Computed values

At the r2SCAN level, Ca2CuGa3P4 [R3m] shows a volume of 20.2 Å³ per atom.
At the r2SCAN level, Ba<sub>2</sub>AgNb<sub>3</sub>O<sub>10</sub> [I-4m2] shows a volume of 14.9 Å³ per atom.
According to r2SCAN, AuInO<sub>2</sub> [R-3m] has a volume of 14.8 Å³ per atom.
According to r2SCAN, Ti<sub>5</sub>CuSb<sub>3</sub> [P6<sub>3</sub>/mcm] has a volume of 17.5 Å³ per atom.